Within r²SCAN+rVV10, Na2NpCl6 (sodium neptunium chloride) [No. 136] is found to have a m(Np) of 2.86 Bohr magnetons.
Rh3Ir2Pd intermetallic [No. 123] was studied in r²SCAN, where its ħω_p equals 7.30 eV, its rms Fermi velocity ⟨v_F²⟩^(1/2) equals 4.87 ×10⁵ m/s, its ρ0λ product equals 4.88 ×10⁻¹⁶ Ω m², its lowest plasma frequency ωp equals 6.20 eV, its maximum plasma frequency equals 7.79 eV and its ρλ along the most favorable axis equals 4.29 ×10⁻¹⁶ Ω m².
Within r²SCAN, Mg2CuGa6 [C2/m] is found to have an E_f of -0.06 eV atom⁻¹.
Within r²SCAN, Sc2CoAl4Ge2 (scandium cobalt aluminum germanide) [No. 139] is found to have an unscreened free-carrier plasma energy ħω_p of 3.08 eV, an unscreened plasma energy (minimum over polarisation directions) of 1.88 eV, a lowest-energy plasmon of 16.43 eV, a fraction of incident sunlight absorbed by an opaque specimen of 51 %, a light transmittance τv of a 10 nm layer of 27 % and a hyperbolic bandwidth of 0.14 eV.
Dy(IO3)3·2H2O [No. 2] was studied in r²SCAN+rVV10 (remark: 4f levels left out), where its hydrostatic pressure coefficient of the energy gap equals -81.4 meV/GPa, its computed volume deformation potential of the band gap aV equals 2.53 eV, its computed rate of change of the minimum vertical gap with the natural logarithm of volume equals 2.29 eV and its B equals 31.0 GPa.
Within r²SCAN, BaAg2VS4 (barium silver vanadium sulfide) [No. 23] is found to have a B/G ratio of 2.61, a speed of sound (longitudinal) of 3.61 km s⁻¹, a transverse acoustic velocity of 1.82 km s⁻¹, a Debye sound velocity vD of 2.04 km s⁻¹, a Debye temperature θD of 212 K and a minimum lattice thermal conductivity of 0.49 W m-1 K-1.
Within r²SCAN, the 99Ru Mössbauer spectrum of Zr5Ru4Au intermetallic [No. 123] is found to have a ⟨δ⟩ relative to Ru metal of -0.02 mm/s.
Mg2NbRh3 intermetallic [No. 164] was studied in r²SCAN, where its E_f equals -0.60 eV atom⁻¹.
LaYNiPd intermetallic [No. 38] was studied in r²SCAN, where its reflectance (λ = 450 nm) equals 49 %, its reflectance (λ = 550 nm) equals 50 %, its reflectance (λ = 633 nm) equals 54 % and its reflectance (λ = 650 nm) equals 54 %.
Within r²SCAN, TbNiC2 (terbium nickel carbide) [No. 38] is found to have a modulus of elasticity in shear of 105 GPa, a Young's modulus (Y) of 261 GPa, a Poisson's ratio (μ) of 0.24, a theoretical density of 8.24 g/cm³, a B of 161 GPa and a universal elastic anisotropy index of 0.36.
Within r²SCAN, Tb8Rh5C12 (terbium rhodium carbide) [No. 12] is found to have a nearest-neighbour C–C distance of 1.29 Å, a minimum Rh–C interatomic distance of 1.95 Å and a minimum Tb–C interatomic distance of 2.36 Å.
Sr2Pt3InSi4 (strontium platinum indium silicide) [No. 115] was studied in r²SCAN (remark: metallic, and in good metals electrons carry most of the heat), where its B/G ratio equals 2.46, its speed of sound (longitudinal) equals 4.54 km s⁻¹, its transverse acoustic velocity equals 2.33 km s⁻¹, its Debye sound velocity vD equals 2.61 km s⁻¹, its Debye temperature θD equals 290 K and its minimum lattice thermal conductivity equals 0.71 W m-1 K-1.
C20H23N3O6S2 [No. 1] was studied in r²SCAN+rVV10, where its minimum H–O interatomic distance equals 0.97 Å, its minimum C–H interatomic distance equals 1.08 Å, its minimum O–N interatomic distance equals 1.23 Å, its minimum C–N interatomic distance equals 1.34 Å, its nearest-neighbour C–C distance equals 1.37 Å and its minimum O–S interatomic distance equals 1.46 Å.
Nb6InSb (niobium indium antimonide) [No. 200] was studied in r²SCAN, where its net magnetic moment μ equals 0.07 μ_B/atom.
ScMoGe (scandium molybdenum germanide) [No. 62] was studied in r²SCAN, where its unscreened free-carrier plasma energy ħω_p equals 3.02 eV, its unscreened plasma energy (minimum over polarisation directions) equals 2.48 eV, its lowest-energy plasmon equals 18.35 eV, its fraction of incident sunlight absorbed by an opaque specimen equals 47 %, its light transmittance τv of a 10 nm layer equals 20 % and its hyperbolic bandwidth equals 0.00 eV.
Within r²SCAN, Ca3MgNi14 intermetallic [No. 160] is found to have a N(EF) of 0.71 per eV per atom.